Simulation summary

compound & symmetry & theory & remark & enthalpy of formation [eV/atom] & measured \\
\hline
Li2PtZn & P4/mmm & RPBE & doubtful: it includes the strain energy of another functional's geometry & -0.3 & - \\
CaCdF4 & No. 65 & GGA-PBEsol & - & -3.0 & - \\
IrNbSi & No. 62 & DFT-LDA & doubtful: it includes the strain energy of another functional's geometry & -0.9 & - \\
tungsten mononitride (WN) & No. 186 & PET-MAD-S 1.6 (machine-learned potential) & - & -0.2 & WN (δ, WC-type, P-6m2): formation enthalpy -24.5 kJ/mol (298 K) \\
Cl6TiZn & No. 148 & GGA-PBE & doubtful: it includes the strain energy of another functional's geometry & -1.3 & - \\
Bi4Ga3In & No. 8 & GGA-PBE & - & 0.0 & - \\
BaDyFe2O5 & No. 51 & PBE+U & - & -2.6 & - \\
Fe2Hf & No. 227 & SevenNet-0 (machine-learned potential) & - & -0.4 & - \\
NiO3Sc & No. 99 & DFT-LDA & - & -2.1 & - \\
HfS4Sn & No. 74 & PBE+rVV10L & doubtful: it includes the strain energy of another functional's geometry & -1.0 & - \\
Al2C3N3Nb8 & No. 164 & GGA-PBEsol & - & -0.9 & - \\
MoO8W3 & No. 187 & rVV10 & - & -2.0 & - \\
NbSiC2 & P63mc & TPSS & doubtful: it includes the strain energy of another functional's geometry & 0.1 & - \\
Lu2P3Rb3 & No. 166 & PET-OMAD-S (machine-learned potential) & - & -0.4 & - \\
GeS8Sb4Sn & No. 8 & PET-OMAD-S (machine-learned potential) & - & -0.2 & - \\
ferric niobate (FeNbO4) & No. 22 & GGA-PBE & - & -2.0 & - \\
InPS2 & No. 187 & GGA-PBE & doubtful: it includes the strain energy of another functional's geometry & 0.2 & - \\
SnTe8W & No. 89 & PET-OMat-S (machine-learned potential) & - & 0.0 & - \\
Cl6Cs2CuGa & No. 225 & GGA-PBEsol & - & -1.4 & - \\
C8Si7Sn & No. 156 & GGA-PBE & - & -0.1 & - \\
C7GeSi6 & No. 160 & r2SCAN+rVV10 & doubtful: it includes the strain energy of another functional's geometry & 0.7 & - \\
SiTa & No. 119 & r²SCAN & - & 0.2 & - \\
O6RuSnSr2 & No. 87 & GGA-PBEsol & - & -2.1 & - \\
Ba2GaNbO6 & No. 25 & GGA-PBE & - & -2.6 & - \\